{"formula": "α-Al2O3", "sg": "R-3c, rhombohedral", "case": "neutral missing oxygen atom (v(O)), supercell size: 40 atoms", "xc": "DFT (PBE)", "average outward displacement of the defect's nearest neighbors [Å]": -0.042, "maximum host-atom displacement [Å]": 0.111}